Calculated properties

[GGA-PBEsol] AgCuMgSnTe₄ [P2, No. 3], (2+2) SL: formation energy = -0.3 eV per atom
[AM05] CsKTlGaPb2 [Pm], 2 + 2 superlattice (remark: doubtful: it includes the strain energy of another functional's geometry): formation energy = -0.2 eV per atom
[r²SCAN] InNb₂Ta [P2/c, No. 13], (2+2) SL: formation energy = 0.2 eV per atom
[PET-OMat-S (machine-learned potential)] PdRuY [Imma, No. 74]: formation energy = -0.5 eV per atom
[HSE] FeGe₃Mn₂ [Cmmm, No. 65] (remark: doubtful: it includes the strain energy of another functional's geometry): formation energy = 0.2 eV per atom
[r²SCAN] ordered Ta₀.₅Nb₁.₅CoNi [I4mm, No. 107], (1+1) SL: formation energy = 0.0 eV per atom
[MACE-MPA-0+D3(BJ) (machine-learned potential)] BCuHg₂S₂Se₂ [C2, No. 5], (1+1) SL: formation energy = -0.2 eV per atom
[MACE-MPA-0+D3(BJ) (machine-learned potential)] Ag₂O₃ [Fdd2, No. 43]: formation energy = -0.1 eV per atom [expt.: formation enthalpy = 33.9 kJ/mol (298 K)]
[optPBE-vdW] CuDyOTe [P4/nmm, No. 129] (remark: doubtful: it includes the strain energy of another functional's geometry): formation energy = -1.8 eV per atom
[LDA] MoPtSi [Pnma] (remark: doubtful: it includes the strain energy of another functional's geometry): formation energy = -0.5 eV per atom
[r²SCAN] Er₂GaIr₃ [R-3m, No. 166]: formation energy = -1.0 eV per atom
[LDA] CoGe₂Pd [Pmc2₁, No. 26], (1+1) SL (remark: doubtful: it includes the strain energy of another functional's geometry): formation energy = -0.4 eV per atom
[GGA-PBEsol] CaC2-type BaO₂ (remark: doubtful: it relaxed to a cell whose proportions differ from the given one's by over 8%): formation energy = -2.0 eV per atom [expt.: formation enthalpy = -629.7 kJ/mol, or -2.175 eV/atom (298 K)]
[HSE] rock-salt GaTe (remark: doubtful: it includes the strain energy of another functional's geometry): formation energy = -0.2 eV per atom [expt.: GaTe (C2/m): formation enthalpy = -78.8 kJ/mol, or -0.40835 eV/atom (298 K, calorimetry)]
[r²SCAN] AlCr₅GaMo [Pmm2, No. 25], (1+1) SL: formation energy = 0.1 eV per atom
[LDA] NaCl-type TeZn: formation energy = -0.2 eV per atom [expt.: TeZn (F-43m): formation enthalpy = -119.3 kJ/mol, or -0.6182 eV/atom (298 K)]